DFT results

| compound | symmetry | system | functional | remark | change in the relaxed work of separation per Li atom (its segregation energy from the crystal to the new surface, negative if it embrittles) [eV] | relative change in the relaxed work of separation (from the pure crystal's) [%] | relaxed work of separation (both faces together) [J/m²] |
|---|---|---|---|---|---|---|---|
| carbon | Fd-3m | (111) cleavage through a layer of interstitial Li, 4.56 Li atoms/nm² (1 per 4 primitive surface cells), charge-neutral supercell, cleaved between atomic layers 1.54 Å apart | r²SCAN | not checked against measurements; may depend on the slab's thickness; less certain, as the guest may lift the face's reconstruction | -8.16 | -77.2 | 1.757 |